First-principles data

Calculations on CrB-type NbB (space group Cmcm) with optB88-vdW (remark: doubtful: it includes the strain energy of another functional's geometry) yield an energy of formation of -0.72 eV/atom.
Calculations on Y3CuAl3Ge2 (space group P-62m) with HSE (remark: doubtful: it includes the strain energy of another functional's geometry) yield an energy of formation of -0.75 eV/atom.
With TM, we obtain for V2Se (space group P4/nmm) (remark: doubtful: it includes the strain energy of another functional's geometry) an energy of formation of -0.51 eV/atom.
With r2SCAN+rVV10, we obtain for CaNi2In2 (space group C2/m) an energy of formation of -0.28 eV/atom.
Calculations on TaPt5 (space group Cmmm) with GGA-PBEsol yield an energy of formation of -0.54 eV/atom.
With r2SCAN-L, we obtain for SnZnSeTe (space group P63mc) (remark: doubtful: it includes the strain energy of another functional's geometry) an energy of formation of -0.41 eV/atom.
With N12, we obtain for Mn2CrCo6Ge3 (space group C2/m) (remark: doubtful: it includes the strain energy of another functional's geometry) an energy of formation of -0.28 eV/atom.
Calculations on Cr6N2AsP (space group I-42m) with TM (remark: doubtful: it includes the strain energy of another functional's geometry) yield an energy of formation of -0.39 eV/atom.
Calculations on Cs3K3TeS2Se3 (space group R3) with GGA-PBEsol yield an energy of formation of -0.92 eV/atom.
With SevenNet-0 (machine-learned potential), we obtain for Sc4CNO2 (space group I4/mmm) an energy of formation of -2.21 eV/atom.
Calculations on Zr4FeRu3Co16 (space group P-43m) with r²SCAN yield an energy of formation of -0.18 eV/atom.
Calculations on HfZr2S3Se3 (space group Cm) with BEEF-vdW yield an energy of formation of -1.49 eV/atom.
Calculations on Rb2K2BeAs2 (space group R-3m) with HSE yield an energy of formation of -0.46 eV/atom.
As measured, NbSi2 (P6422) has a formation enthalpy of -32.1 kcal/mol (298 K). With SevenNet-0 (machine-learned potential), we obtain for C40 NbSi2 (space group P6422) an energy of formation of -0.56 eV/atom.
Calculations on Sc4FeZn3 (space group P4/mmm) with MACE-MPA-0 (machine-learned potential) yield an energy of formation of -0.31 eV/atom.
With BLYP, we obtain for Au2CuZn4 (space group R-3m) (remark: doubtful: it includes the strain energy of another functional's geometry) an energy of formation of -0.11 eV/atom.
With LAK, we obtain for La2Zr2GeO9 (space group C2/m) (remark: doubtful: it includes the strain energy of another functional's geometry) an energy of formation of -3.43 eV/atom.
Calculations on Y6NiSi2 (space group P-62m) with r²SCAN yield an energy of formation of -0.47 eV/atom.
Calculations on a two-dimensional crystal of NbPo2H (space group R3m) (1L) with rev-vdW-DF2 yield an energy of formation of -0.17 eV/atom.
Calculations on Y2GeSb (space group Cmcm) with PET-OMAD-S (machine-learned potential) yield an energy of formation of -1.03 eV/atom.
In experiments on InS (Pnnm), the formation enthalpy is -138.1 kJ/mol, or -0.7157 eV/atom (298.15 K). Calculations on orthorhombic InS with r²SCAN yield an energy of formation of -0.70 eV/atom.
With GGA-PBEsol, we obtain for SnGe7Si4 (space group Pm) an energy of formation of 0.04 eV/atom.
Calculations on ScTiIr (space group Pnma) with HSE (remark: doubtful: it includes the strain energy of another functional's geometry) yield an energy of formation of -0.91 eV/atom.
Calculations on Ni6Co5Pt (space group Pm) with HSE (remark: doubtful: it includes the strain energy of another functional's geometry) yield an energy of formation of -0.12 eV/atom.